Computed values

Task: estimate the MS-PBEl result for PtAl5 in P-3m1, No. 164.
Answer: volume 16.0 Å³ per atom

Q: What does optB88-vdW give for Ti6Ga2S in Fm-3m?
A: The volume is 17.0 Å³ per atom.

Task: estimate the PBEsol+DMFT result for MnCoP in P4/nmm, No. 129.
Answer: calculated band gap 0.00 eV

Task: estimate the r2SCAN meta-GGA result for Cd3Pb3Se2Te4 in Cm, No. 8.
Answer: mean electron mass 0.27 electron masses

Task: estimate the r2SCAN meta-GGA result for Rb3TcH6 in Fm-3m, No. 225.
Answer: shear modulus (Hill average) 14.38 GPa, Young's modulus (Hill average) 35.91 GPa, elastic constant C11 50.86 GPa, elastic constant C12 10.28 GPa, elastic constant C44 11.39 GPa and Poisson's ratio (Hill average) 0.249

Q: What does r2SCAN meta-GGA give for V2O5 in Pnma?
A: The onset of strong absorption (10 per μm) is 2.712 eV and the extinction coefficient at 589 nm is 0.000.

Q: What does r2SCAN meta-GGA give for Sc4PdPt2Ga in R-3m (-0.75% uniaxial strain along [0001])?
A: The lattice constant a is 4.679 Å, the lattice constant c is 22.71 Å, the density is 8.632 g/cm³, the mean distance to the nearest neighbour is 2.823 Å, the shortest distance from Sc to its first shell of neighbours is 2.789 Å and the longest distance from Sc to its first shell of neighbours is 3.293 Å.

Q: What does SevenNet-0 (machine-learned potential) give for B2Al3N3P2 in R3m, No. 160 (remark: without LO-TO splitting)?
A: The top optical phonon is 969 cm⁻¹.

Task: estimate the HISS result for VZnHgGa in Pmmm.
Answer: calculated band gap 0.00 eV

Experimentally, unstrained ZnS (sphalerite, F-43m) has a band gap of 3.54 eV (298 K).
Q: What does HSE06 hybrid DFT give for ZnS in P3m1, No. 156 (ε_biax = +1% in the (10-10) plane)?
A: The calculated band gap is 3.29 eV.

Task: estimate the BEEF-vdW result for ordered Ta0.75Nb0.25FeCoGa in P-43m, No. 215.
Answer: calculated band gap 0.00 eV

Q: What does PET-MAD-S 1.6 (machine-learned potential) give for SrCaSnPbTe4 in P2/m, No. 10 (remark: without LO-TO splitting)?
A: The top optical phonon is 164 cm⁻¹.